DFT results

With HSE06+D3(BJ), we obtain for TiTeS2 (Pmn21) an enthalpy of mixing ΔH_mix from the P21/m end members TiS3 and TiTe3 of -7.145 meV per atom.